| compound | case | functional | remark | average Y bond length [Å] | shortest Y bond length [Å] | effective coordination number (ECoN) of Y | maximum displacement of yttrium atoms from their ideal sites [Å] | average Sr bond length [Å] | shortest Sr bond length [Å] |
|---|---|---|---|---|---|---|---|---|---|
| SrZrO3 (perovskite, 8 f.u.) with Y-for-Sr substitution (×2) and Sr vacancy (×1) | lowest arrangement found, stress-free, space group Pm | r2SCAN+rVV10 | not checked against measurements | 2.435 | 2.290 | 7.7 | 0.41 | 2.610 | 2.422 |